Calculated properties

* pre-reaction complex of the gas-phase protolysis PtF6 + CH3CH(CH3)OH → Pt(CH3CH(CH3)O)F5 + HF, total spin 1: ωB97X-D3(BJ) entropy minus the summed entropies of the isolated reactants, all at 1 bar and 298 K -138.3 J/(mol K), net charge of the first reactant fragment from Hirshfeld population analysis -0.51 e, net unpaired spin population on the atoms from the first reactant 1.00
* reaction Cu(acac)* → Cu(CH3C(O)CHC(CH2)O)* + H* on Al/Cu-terminated η2-CuAl(001) (axes b < c < a), acac: acetylacetonate: RPBE//rev-vdW-DF2 forward barrier Ea,fwd, referenced to the adsorbed reactant 0.93 eV
* Si2N2O glass, reaction Si-N + HCl → Si-Cl + H-N of one molecule with one Si-N bond, attack on Si bonded to 1 O and 3 N, at one 1.72 Å bond chosen for a low-energy TS, the leaving N linking 3 Si with angles of 87° and 122° to that bond: r2SCAN on r2SCAN+rVV10 geometries (remark: barely checked against measurements; a learned potential made the glass; probably about 0.2 eV too low, to judge by coupled cluster on molecules; the highest of 2 saddles; the attacked bond doesn't fully break) transition-state energy relative to the gas-phase molecule and pristine glass 0.75 eV, barrier height from the molecule's lowest-energy configuration adjacent to the bond 0.11 eV
* zinc-blende SiGe [F-43m], Ag on Si's site, an ordered alloy, charge -1, spin 1, about C3v symmetry, nucleus: Ge with 4 Si at 2.40 to 2.41 Å, 6.05 Å from the atom with the most spin, mean of 6 alike: HSE06 (remark: the ground state is unsure; the isotropic part lacks core polarization) ⁷³Ge hyperfine principal value A1 (ordered by increasing magnitude) -4.35 MHz, ⁷³Ge principal hyperfine coupling constant of intermediate magnitude -4.48 MHz, germanium-73 hyperfine interaction along the principal axis of strongest coupling -7.36 MHz